Simulation summary

BaIn2Al2 (space group Imm2) / GGA-PBEsol / cell parameter a: 4.727 Å / b-axis lattice constant: 4.737 Å / lattice parameter c: 11.55 Å / calculated density: 5.406 g/cm3 / average distance from each atom to its closest neighbor: 2.906 Å / shortest interatomic distance d_min: 2.706 Å
YSc2N3 (space group Immm) / GGA-PBEsol / bulk modulus: 194 GPa
InGaSe2 (space group R3m), sheet, 1 layer / PBE+D3 (remark: doubtful: it includes the strain energy of another functional's geometry) / E_f: -0.48 eV per atom
SbPO4 (space group P21/m), Sn_P, on 1 of 4 sublattice sites / r2SCAN+D3(BJ) (remark: doubtful: it includes the strain energy of another functional's geometry) / ΔE_sub: 5.18 eV
Pb7S5Te2 (space group P-1), Vac_Pb[0] (next to 6 S), cell size N_atoms = 28 / GGA-PBEsol / computed widest band gap in the vicinity of the Fermi level: 0.550 eV / computed E_LUMO − E_HOMO: 0.000 eV
As2Se3 (space group R-3m), two-dimensional structure, 2-layer / PBE+D3(BJ) / cleavage energy: 0.42 J/m^2
VGeO4 (space group Cmmm), (100)-oriented surface, d_slab = 6.3 Å / GGA-PBEsol / average distance from each atom to its closest neighbor: 1.809 Å / film thickness t from the outermost nuclear positions: 6.014 Å / shortest interatomic distance d_min: 1.736 Å
HfZr5N6 (space group C2/m) / PET-OMat-S (machine-learned potential) / volume per atom: 12.1 A^3/atom